First-principles data

According to HISS, the La-vacancy pair (La_{Al}–Vac_{O}) in α-alumina (total spin moment of 0 μB in the 0 charge state and 1 μB in the -1 charge state) (remark: such values missed their lab check) has an emission width at 0 K (hole capture at charge -1) of 0.66 eV.
According to DFT-HSE06, an oxygen divacancy (Vac_{O}–Vac_{O}) in m-hafnium oxide (4-fold Hf-coordinated O site (mean distance 2.20 Å) and 3-fold Hf-coordinated O site (mean distance 2.08 Å), total magnetic moment 0 μB for q = +2 and 1 μB for q = +1, metastable configuration for q = +2) (remark: the pair isn't bound at some charges; such values missed their lab check) has an emission width at 0 K (electron capture at charge +2) of 0.44 eV.
At the HISS level, the Mg-C pair (Mg_{Si}–C_{i}) in 4H-silicon carbide (at a cubic (k) Si lattice site, total spin moment 0 μB in the 0 charge state and 1 μB in the -1 charge state) (remark: such values missed their lab check) shows an emission width at 0 K (hole capture at charge -1) of 0.41 eV.
According to DD-r2SCAN, the C-H pair (C_{O}–H_{i}) in HfZrO4 (HZO) (Pc) (O position, neighbour shell 2 Hf + 1 Zr averaging 2.11 Å, spin moment 1 μB at q = +2, 0 μB at q = +1, metastable at q = +1) (remark: it has rearranged away from the named sites; one charge is never the lowest (negative U); such values missed their lab check) has an emission width at 0 K (electron capture at charge +2) of 0.56 eV.